Computed values

[SCAN] trigonal PtSe4Ti [P-3m1], neutral selenium vacancy (V_Se) (next to 3 Pt), 24-atom cell, from the pure elements (remark: doubtful: it includes the strain energy of another functional's geometry): defect formation energy = 1.9 eV
[GGA-PBE] Mg2Ir4GaSb [R-3m], neutral Ir vacancy (14-fold site), 32-atom cell (remark: doubtful): density of states within about 0.4 eV of the Fermi level = 0.319 states/eV per atom
[DFT-LDA] MoP [P3m1], Bi substituting for P, 1 in 18 (remark: doubtful: it includes the strain energy of another functional's geometry): substitution energy = 4.7 eV
[GGA-PBEsol] monoclinic AlGaIn2P4 [Cm], (010) surface, 6.0 Å film: electron affinity = 4.5 eV
[GGA-PBE] monoclinic ordered Sn0.5Ge0.5Te [Cm], (010) surface, 8.6 Å film: theoretical smallest direct gap = 0.604 eV
[GGA-PBEsol] Hg3ZnSe2Te2 [Cm]: mean distance from Se to its 4 nearest neighbours = 2.627 Å
[GGA-PBEsol] AlIn2GaTe4 [I422]: volume = 28 Å³/atom
[r²SCAN] rock-salt MgSe, (001) surface, 16.3 Å film: mean distance to the nearest neighbour = 2.688 Å, distance between the film's outermost nuclei = 13.85 Å, shortest distance between two atoms = 2.612 Å
[PET-OMat-S (machine-learned potential)] Cd2MgZnS2Se2 [Fmm2]: energy of formation = -0.8 eV/atom
[PET-MAD-S 1.6 (machine-learned potential)] orthorhombic Cd3SeTe2 [Imm2], (010) surface, 13.8 Å film: surface energy = 0.3 J/m2
[GGA-PBEsol] hexagonal Hf8LuY3Zr4 [P-6m2]: theoretical band gap = 0.0 eV
[DFT-LDA] monoclinic ordered Mg0.5Hg0.5I2 [P21/m], two-dimensional structure, 2 layers: ionization energy = 6.1 eV